Calculated properties

neutral Si–O bond hydrolysis in SiH2(GeH3)–OH (SiGe cluster model) in water, associative pathway in pure water, 3 extra explicit H2O; LC-ωPBE-D3(BJ)/SMD//B3LYP-D4 (remark: this method missed its lab check); G(reactant complex) − G(separated reactants) at 25 °C: 14.6 kJ mol⁻¹; ΔG(INT) vs. separated reactants (adduct, 25 °C): 100.6 kJ mol⁻¹; Gibbs free energy of the product complex relative to the separated reactants at 25 °C: 13.5 kJ mol⁻¹
the aqueous cleavage of the Si-N bond of SiF2-NH in the ring SiF2NH(SiH2NH)3 (a cluster model of silicon nitride) by acid hydrolysis with H3O⁺, 3 further explicit waters, etchant at 1 mol/L, associative path; ωB97M-V/SMD//B3LYP-D4 (remark: this method missed its lab check); G(reactant complex) − G(separated reactants) at 25 °C: 34.7 kJ mol⁻¹; G(TS1) − G(separated reactants) for Si–O formation at 25 °C: 52.9 kJ mol⁻¹; free energy of intermediate 1 (adduct) at 25 °C with respect to the separated reactants: 19.2 kJ mol⁻¹; relative Gibbs energy of the adduct INT2 (25 °C, separated reactants as zero): 9.9 kJ mol⁻¹; free energy of the third transition state (Si-N bond breaking) with respect to the isolated reactants at 25 °C: 25.1 kJ mol⁻¹; Gibbs free energy of the product complex relative to the separated reactants at 25 °C: -47.4 kJ mol⁻¹
aqueous cleavage of the Ge-O bond of Ge(GeH3)3-OGeH3 (a cluster model of germanium's native oxide) by acid hydrolysis with H3O⁺, microsolvated by 3 extra waters, 1 mol/L etchant, associative route; r2SCAN-D4/SMD//B3LYP-D4 (remark: this method missed its lab check); G(reactant complex) − G(separated reactants) at 25 °C: 14.9 kJ mol⁻¹; ΔG(INT) vs. separated reactants (adduct, 25 °C): 30.8 kJ mol⁻¹; ΔG_TS2 (Ge-O breaking + H transfer, T = 25 °C, relative to the free reactants): 25.9 kJ mol⁻¹; Gibbs free energy of the product complex relative to the separated reactants at 25 °C: 21.1 kJ mol⁻¹
aqueous cleavage of the Ge-H bond of GeH3-H by F⁻ with NH4⁺, 3 extra explicit H2O, [preassociated etchant] = 1 M, direct route, no adduct; ωB97M-V/C-PCM//B3LYP-D4 (remark: this method missed its lab check); G(reactant complex) − G(separated reactants) at 25 °C: 39.8 kJ mol⁻¹; G(TS) − ΣG(isolated reactants) at 25 °C for Ge–F formation and Ge–H scission with H transfer: 149.3 kJ mol⁻¹; Gibbs free energy of the product complex relative to the separated reactants at 25 °C: 37.1 kJ mol⁻¹
oxidation of the Si-Si bond in the silicon cluster model Si(SiH3)3-SiH3 by aqueous H2O2/HCl, 3 additional explicit water molecules, 1 M preassociated etchant, single-step oxidation; PBE0-D3(BJ)/SMD//B3LYP-D4 (remark: this method missed its lab check); G(reactant complex) − G(separated reactants) at 25 °C: 29.4 kJ mol⁻¹; Gibbs energy of the transition state relative to the separated reactants (2 Si-O bonds form, Si-Si breaks, O-O breaks and 2 H transfers, 25 °C): 120.5 kJ mol⁻¹; Gibbs free energy of the product complex relative to the separated reactants at 25 °C: -420.4 kJ mol⁻¹
Ge-O bond breaking by acid hydrolysis (H3O⁺, aqueous) in the Ge(OH)3-OGe(OH)3 cluster model of GeO2, no further explicit waters, etchant at 1 mol/L, associative path; ωB97M-V/SMD//B3LYP-D4 (remark: this method missed its lab check; with so few waters the separated reactants lie too high, so the etchant seems too reactive); G(reactant complex) − G(separated reactants) at 25 °C: -20.0 kJ mol⁻¹; ΔG‡(TS1) vs. separated reactants (Ge–O formation + H transfer, 25 °C): 36.6 kJ mol⁻¹; ΔG(INT) vs. separated reactants (adduct, 25 °C): -4.3 kJ mol⁻¹; ΔG of TS2 vs. separated reactants (Ge–O cleavage, 25 °C): 30.7 kJ mol⁻¹; Gibbs free energy of the product complex relative to the separated reactants at 25 °C: 9.8 kJ mol⁻¹
breaking of the Si-O bond of Si(NH2)2(OH)-OSiH3 by HF together with HCl in water (silicon oxynitride cluster model), 3 additional explicit water molecules, 1 M preassociated etchant, associative pathway; ωB97M-V/C-PCM//B3LYP-D4 (remark: this method missed its lab check); G(reactant complex) − G(separated reactants) at 25 °C: -30.4 kJ mol⁻¹; ΔG‡(TS1) vs. separated reactants (Si–F formation + H transfer, 25 °C): -17.8 kJ mol⁻¹; free energy of intermediate 1 (adduct) at 25 °C with respect to the separated reactants: -63.4 kJ mol⁻¹; relative Gibbs energy of the adduct INT2 (25 °C, separated reactants as zero): -51.9 kJ mol⁻¹; free energy of the third transition state (3 hydrogen transfers) relative to the isolated reactants at 25 °C: -48.4 kJ mol⁻¹; Gibbs energy of the third reaction intermediate (adduct) minus the summed Gibbs energies of the individual reactants at 25 °C: -114.1 kJ mol⁻¹
aqueous-phase reaction Si(CH2OH)(OH)2-OSiH3 + HF breaking the Si-O bond (cluster model of a low-k film or silane monolayer), microsolvated by 3 extra waters, 1 mol/L etchant, associative route; ωB97M-V/C-PCM//B3LYP-D4 (remark: this method missed its lab check); G(reactant complex) − G(separated reactants) at 25 °C: 17.6 kJ mol⁻¹; G(TS1) − G(separated reactants) for Si–F formation at 25 °C: 63.5 kJ mol⁻¹; free energy of intermediate 1 (adduct) at 25 °C with respect to the separated reactants: 46.3 kJ mol⁻¹; Gibbs free energy of TS2 (2 H transfers) relative to the separated reactants at 25 °C: 43.6 kJ mol⁻¹; relative Gibbs energy of the adduct INT2 (25 °C, separated reactants as zero): 35.3 kJ mol⁻¹; free energy of the third transition state (Si-O bond breaking) with respect to the isolated reactants at 25 °C: 41.8 kJ mol⁻¹
HF attack on a Ge(SiH3)3-OH cluster representing SiGe with Ge–O bond rupture in aqueous medium, adduct-free direct pathway, 1 M etchant, 3 added explicit waters; LC-ωPBE-D3(BJ)/SMD//B3LYP-D4 (remark: this method missed its lab check); G(reactant complex) − G(separated reactants) at 25 °C: 15.8 kJ mol⁻¹; ΔG‡ relative to separated reactants (Ge–F forming, Ge–O breaking, 4 H transfers, 25 °C): 67.2 kJ mol⁻¹; Gibbs free energy of the product complex relative to the separated reactants at 25 °C: 7.1 kJ mol⁻¹
Si-N bond breaking by H2O (H2SO4-assisted, aqueous, Si3N4 cluster model Si(NH2)2F-NHSiH3), 3 additional explicit water molecules, 1 M preassociated etchant, associative pathway; r2SCAN-D4/SMD//B3LYP-D4 (remark: this method missed its lab check); G(reactant complex) − G(separated reactants) at 25 °C: -8.5 kJ mol⁻¹; G(TS1) − G(separated reactants) for Si–O formation at 25 °C: -3.0 kJ mol⁻¹
aqueous cleavage of the B-O bond of [BF3-OSiH3]⁻ (a cluster model of borosilicate glass) by acid hydrolysis with H3O⁺, adduct-free direct pathway, 1 M etchant, 3 added explicit waters; DLPNO-CCSD(T)/CBS//B3LYP-D4 plus ωB97M-V/SMD solvation (remark: this method missed its lab check); G(reactant complex) − G(separated reactants) at 25 °C: 20.1 kJ mol⁻¹; G_rel(TS) referenced to separated reactants, B-O bond making, B-O bond breaking plus H transfer, 25 °C: 95.0 kJ mol⁻¹; Gibbs free energy of the product complex relative to the separated reactants at 25 °C: 23.1 kJ mol⁻¹
the aqueous cleavage of the Si-Si bond of SiF-Si at a corner of a ten-atom cage cut from silicon and capped with H, as on a (111) face (a cluster model of silicon) by HF with H3O⁺, 3 further explicit waters, etchant at 1 mol/L, its parts already together, associative path; LC-ωPBE-D3(BJ)/SMD//B3LYP-D4 (remark: this method missed its lab check); G(reactant complex) − G(separated reactants) at 25 °C: 30.2 kJ mol⁻¹; ΔG‡(TS1) vs. separated reactants (Si–F formation + H transfer, 25 °C): 87.6 kJ mol⁻¹; ΔG(INT) vs. separated reactants (adduct, 25 °C): 85.1 kJ mol⁻¹; ΔG(TS2) vs. separated reactants (Si-Si breaks, H transfer, 25 °C): 144.2 kJ mol⁻¹; Gibbs free energy of the product complex relative to the separated reactants at 25 °C: -43.4 kJ mol⁻¹